Computed values

a-SiO2 slab with 4.1 surface OH per nm², reaction O-H* + AlH3(NMe3) → O-AlH2(NMe3)* + H2 (AlH3(NMe3) = trihydrido(trimethylamine)aluminium) at a full inhibitor layer of (dimethylamino)trimethylsilane (bound by SiMe3(NMe2) + H* → SiC3H9* + C2H7N; 2.8 per nm²), surface cell area 1.45 nm², p = 10 Pa
functional: transition-state theory on ωB97M-V//r2SCAN+rVV10
remark: not checked against measurements; one patch of a glass that a learned potential made; the slab has a lower form; with estimated vibrations
common logarithm of the net per-site reaction rate in s⁻¹ at 150 °C, competition from other reactions ignored: -9.7
common logarithm of the net per-site reaction rate in s⁻¹ at 250 °C, competition from other reactions ignored: -8.0
common logarithm of the net per-site reaction rate in s⁻¹ at 350 °C, competition from other reactions ignored: -6.8

clean (110) surface of tungsten, reaction MoO2(acac)2 → C10H13MoO6* + H* (by C-H scission; MoO2(acac)2 = bis(acetylacetonato)dioxomolybdenum) at a full inhibitor layer of bis(dimethylamino)dimethylsilane (bound by SiMe2(NMe2)2 → SiC4H12N* + C2H6N*; 1.3 per nm²), less one molecule per cell,, surface cell area 1.48 nm², p = 10 Pa
functional: transition-state theory on r2SCAN+rVV10
remark: not checked against measurements; assumes that the H is carried off; with estimated vibrations
common logarithm of the net per-site reaction rate in s⁻¹ at 150 °C, competition from other reactions ignored: 4.2
common logarithm of the net per-site reaction rate in s⁻¹ at 250 °C, competition from other reactions ignored: 4.1
common logarithm of the net per-site reaction rate in s⁻¹ at 350 °C, competition from other reactions ignored: 4.1

a-HfO2 slab with 6.7 surface OH per nm², reaction O-H* + LaCp3 → O-La(C5H5)2* + CpH (LaCp3 = tris(cyclopentadienyl)lanthanum) at a full inhibitor layer of butanethiol (bound by BuSH + OH* → C4H9S* + H2O; 3.3 per nm²), less one molecule per cell,, surface cell area 1.19 nm², p = 10 Pa
functional: transition-state theory on optB88-vdW//r2SCAN+rVV10
remark: not checked against measurements; one patch of a glass that a learned potential made; with estimated vibrations
common logarithm of the net per-site reaction rate in s⁻¹ at 150 °C, competition from other reactions ignored: 3.8
common logarithm of the net per-site reaction rate in s⁻¹ at 250 °C, competition from other reactions ignored: 4.1
common logarithm of the net per-site reaction rate in s⁻¹ at 350 °C, competition from other reactions ignored: 4.1

pristine (100) surface of TiN, reaction [C4H11Si]* + Ru(tmm)(CO)3 → [C4H11Si]Ru(tmm)(CO)2* + CO (Ru(tmm)(CO)3 = tricarbonyl(trimethylenemethane)ruthenium) at a full inhibitor layer of butylsilane (bound by SiH3(nBu) → SiC4H11* + ½ H2; 5.6 per nm²), surface cell area 1.78 nm², p = 10 Pa
functional: transition-state theory on r2SCAN+rVV10
remark: not checked against measurements; from a constrained structure, not a true saddle; its electronic state is in doubt; other bonds change too; the final products' energy is unknown; with estimated vibrations
common logarithm of the net per-site reaction rate in s⁻¹ at 150 °C, competition from other reactions ignored: -78.9
common logarithm of the net per-site reaction rate in s⁻¹ at 250 °C, competition from other reactions ignored: -64.3
common logarithm of the net per-site reaction rate in s⁻¹ at 350 °C, competition from other reactions ignored: -54.3

clean (111) surface of copper, reaction [C6H6N]* + TiI4 → I* + [C6H6N]TiI3 at a full inhibitor layer of aniline (bound by aniline → C6H6N* + ½ H2; 5.4 per nm²), surface cell area 1.48 nm², p = 10 Pa
functional: transition-state theory on optB88-vdW//r2SCAN+rVV10
remark: not checked against measurements; a lower path may exist; from a constrained structure, not a true saddle; the final products' energy is unknown; with estimated vibrations
common logarithm of the net per-site reaction rate in s⁻¹ at 250 °C, competition from other reactions ignored: -56.9
common logarithm of the net per-site reaction rate in s⁻¹ at 400 °C, competition from other reactions ignored: -44.4
common logarithm of the net per-site reaction rate in s⁻¹ at 550 °C, competition from other reactions ignored: -36.4

a-Al2O3 slab with 7.2 surface OH per nm², reaction O-H* + WOCl4 → O-WOCl3* + HCl at a full inhibitor layer of (dimethylamino)trimethylsilane (bound by SiMe3(NMe2) + H* → SiC3H9* + C2H7N; 2.7 per nm²), surface cell area 1.11 nm², p = 10 Pa
functional: transition-state theory on rev-vdW-DF2//r2SCAN+rVV10
remark: not checked against measurements; one patch of a glass that a learned potential made; the slab has a lower form; with estimated vibrations
common logarithm of the net per-site reaction rate in s⁻¹ at 250 °C, competition from other reactions ignored: -8.1
common logarithm of the net per-site reaction rate in s⁻¹ at 400 °C, competition from other reactions ignored: -6.5
common logarithm of the net per-site reaction rate in s⁻¹ at 550 °C, competition from other reactions ignored: -5.5

hydroxylated monoclinic ZrO2(-111), with 4.5 bridging OH per nm², carrying the product of O-H* + Ru(dmpd)2 → O-Ru(dmpd)* + Hdmpd, reaction Ru(dmpd)* + H2 → RuH(dmpd)* + H* (with that H on an atom that held the fragment), surface cell area 1.33 nm², p = 10 Pa
functional: transition-state theory on optB88-vdW//r2SCAN+rVV10
remark: not checked against measurements; includes a rearrangement of the surface; the precursor's own reaction is doubtful; the product can fall back, so it assumes a further step that takes 1 s
common logarithm of the net per-site reaction rate in s⁻¹ at 150 °C, competition from other reactions ignored: -10.0
common logarithm of the net per-site reaction rate in s⁻¹ at 250 °C, competition from other reactions ignored: -10.1
common logarithm of the net per-site reaction rate in s⁻¹ at 350 °C, competition from other reactions ignored: -10.2
common logarithm of the net per-site reaction rate in s⁻¹ at 450 °C, competition from other reactions ignored: -10.2

Si(100)-2×1 fully covered by H–Si–Si–NH2 dimers with the same orientation along the row, reaction Si-H* + Ru(dmbd)(CO)3 → Si-Ru(CO)3(dmbd·H)* (Ru(dmbd)(CO)3 = tricarbonyl(2,3-dimethylbutadiene)ruthenium), surface cell area 1.18 nm², p = 10 Pa
functional: transition-state theory on optB88-vdW//r2SCAN+rVV10
remark: r2SCAN+rVV10 missed its lab check on sticking probabilities; the product can fall back, so it assumes a further step that takes 1 s; the saddle may be that of another motion; with estimated vibrations
common logarithm of the net per-site reaction rate in s⁻¹ at 150 °C, competition from other reactions ignored: -12.2
common logarithm of the net per-site reaction rate in s⁻¹ at 250 °C, competition from other reactions ignored: -12.6
common logarithm of the net per-site reaction rate in s⁻¹ at 350 °C, competition from other reactions ignored: -13.0
common logarithm of the net per-site reaction rate in s⁻¹ at 450 °C, competition from other reactions ignored: -13.2

Si0.5Ge0.5(100)-(2×1), with one H on each dimer atom, reaction Si-H* + HfCp(NMe2)3 → Si-Hf(C5H5)(NMe2)2* + HNMe2 (HfCp(NMe2)3 = (cyclopentadienyl)tris(dimethylamido)hafnium), 1.22 nm² cell, gas at 10 Pa
functional: transition-state theory on r2SCAN+rVV10
remark: this method missed its lab check on sticking probabilities; one random arrangement of the alloy; with estimated vibrations
common logarithm of the net per-site reaction rate in s⁻¹ at 150 °C, competition from other reactions ignored: -2.0
common logarithm of the net per-site reaction rate in s⁻¹ at 250 °C, competition from other reactions ignored: -2.1
common logarithm of the net per-site reaction rate in s⁻¹ at 350 °C, competition from other reactions ignored: -2.1
common logarithm of the net per-site reaction rate in s⁻¹ at 450 °C, competition from other reactions ignored: -2.1

Cu2O(100) with 5.6 bridging OH per nm² (a model of copper's native oxide), carrying the product of O-H* + Mo(NMe2)4 → O-Mo(NMe2)3* + HNMe2, reaction Mo(NMe2)3* + H2 → MoH(NMe2)2* + HNMe2, surface cell area 1.43 nm², p = 10 Pa
functional: transition-state theory on rev-vdW-DF2//r2SCAN+rVV10
remark: not checked against measurements; a structure isn't fully relaxed; its electronic state is in doubt
common logarithm of the net per-site reaction rate in s⁻¹ at 150 °C, competition from other reactions ignored: -10.6
common logarithm of the net per-site reaction rate in s⁻¹ at 250 °C, competition from other reactions ignored: -8.2
common logarithm of the net per-site reaction rate in s⁻¹ at 350 °C, competition from other reactions ignored: -6.6
common logarithm of the net per-site reaction rate in s⁻¹ at 450 °C, competition from other reactions ignored: -5.4

clean (0001) surface of ruthenium, reaction [C7H18NSi]* + Ru(EtCp)2 → EtCp* + [C7H18NSi]Ru(EtCp)* (Ru(EtCp)2 = bis(ethylcyclopentadienyl)ruthenium) at a full inhibitor layer of (diethylamino)trimethylsilane (bound by SiMe3(NEt2) → SiC7H18N* + ½ H2; 1.9 per nm²), surface cell area 1.57 nm², p = 10 Pa
functional: transition-state theory on optB88-vdW//r2SCAN+rVV10
remark: not checked against measurements; from a constrained structure, not a true saddle; the final products' energy is unknown; with estimated vibrations
common logarithm of the net per-site reaction rate in s⁻¹ at 150 °C, competition from other reactions ignored: -50.2
common logarithm of the net per-site reaction rate in s⁻¹ at 250 °C, competition from other reactions ignored: -40.9
common logarithm of the net per-site reaction rate in s⁻¹ at 350 °C, competition from other reactions ignored: -34.5

AlN(0001) surface (3/4 ML NH2 + 1/4 ML NH3 atop Al) bearing N-MoO2Br* formed from N-H* and MoO2Br2 with release of HBr, reaction MoO2Br* + H2 → MoHO2* + HBr, surface cell area 1.00 nm², p = 10 Pa
functional: transition-state theory on HSE06-D3(BJ)//r2SCAN+rVV10
remark: not checked against measurements; an unconfirmed saddle; the adsorbed by-product has given its proton to another atom; the polar slab has an unscreened field; the precursor's own reaction is doubtful; with estimated vibrations
common logarithm of the net per-site reaction rate in s⁻¹ at 150 °C, competition from other reactions ignored: -12.7
common logarithm of the net per-site reaction rate in s⁻¹ at 250 °C, competition from other reactions ignored: -9.6
common logarithm of the net per-site reaction rate in s⁻¹ at 350 °C, competition from other reactions ignored: -7.4
common logarithm of the net per-site reaction rate in s⁻¹ at 450 °C, competition from other reactions ignored: -5.8